{"compound": "tetragonal (P42/nmc) ZrO2 with La on 6.25% of the cation sites, Ge on 3.12% of the cation sites and compensating vacancies on 1.56% of the O sites", "system": "stress-free, one quasi-random Zr29La2GeO63 cell", "method": "r2SCAN meta-GGA", "remark": "the same calculation in r2SCAN+rVV10 missed its lab check; the tetragonal cell is distorted, and is tetragonal only on average", "mean static dielectric constant at fixed strain": 38.8, "smallest eigenvalue of the static εr tensor at zero strain change": 22.9, "second-largest principal static permittivity at constant strain": 42.7, "maximum principal value of the clamped static dielectric tensor (constant strain)": 50.7}
{"compound": "amorphous 2:1:1 indium-gallium-zinc oxide", "system": "In atom (bonded to 6 O; 3.48 Å from the defect) at an O vacancy (charge +2; the missing O was bonded to 3 In and 1 Zn; nearest metals Zn at 2.1 Å, In at 2.2 Å, In at 2.8 Å, In at 2.9 Å and Ga at 3.1 Å)", "method": "LAK on r2SCAN geometries", "remark": "such values missed their lab check, which had only other elements; a learned potential made the glass; includes a lasting rearrangement of the glass", "QCC C_Q for In-115 [MHz]": -145}
{"compound": "cleavage of hydrogen from surface-bound (CH3)3CNH2, with (CH3)3CNH and H both staying adsorbed, on TaSi2(10-12) terminated by silicon", "method": "r2SCAN+rVV10//rev-vdW-DF2", "remark": "not checked against measurements", "surface reaction energy ΔE, each adsorbate in its own cell [eV]": -0.80}
{"compound": "3C-SiC (F-43m) with Sb on 3.12% of the C sites (1.5×10²¹ cm⁻³)", "system": "periodic array of neutral dopants, at the undoped r2SCAN lattice, no spin-orbit coupling", "method": "TASK on r2SCAN geometries", "remark": "not checked against measurements", "no. of mobile electrons per dopant atom": 1}